Simulation summary

| Compound | Space group | Case | Theory | Electronic density of states near the Fermi level (within about 0.2 eV) [states/eV per atom] |
|---|---|---|---|---|
| TaMoCo₆ | No. 187 | -2.25% biaxial strain in the (0001) plane | revPBE | 0.968 |